MVS predicts that LuPd5Al2 (space group No. 139) has a calculated band gap of 0.00 eV.

optB86b-vdW predicts that AsTe2 (space group No. 166) has a volume of 27.8 Å³/atom.

r²SCAN gives Sn9Si2C (space group No. 156) (-1.6% uniaxial deformation along [1-100]) a density of states within about 0.4 eV of the Fermi level of 0.185 states/eV per atom, an energy relative to the unstrained cell of 1.925 meV/atom and a uniaxial stress, positive in tension of -1.199 GPa.

v2-sregTM predicts that Cs2UI6 (space group P-3m1) has a largest spin moment on one atom of 2.101 μB.

GGA-PBEsol gives LaScP2 (space group No. 166) a calculated band gap of 0.00 eV.

r²SCAN gives Ba6Ni5O15 (space group No. 155) (at 6 GPa) a change in volume of -4.825 %.

r²SCAN gives Pb3TaZr2O9 (space group No. 164) (with the lattice vectors of Pb3TaTi2O9) a mean distance to the nearest neighbour of 2.132 Å and a mean distance from the Zr site to its 6 nearest neighbours of 2.019 Å.

LDA gives fcc iron (-1.5% uniaxial deformation along [110]) a net moment of 2.37 μB/atom. When Fe (fcc, Fm-3m) is measured, the saturation moment per atom is 2.5 μB (film, metastable fcc, epitaxial, high-spin, lattice constant 3.65 A).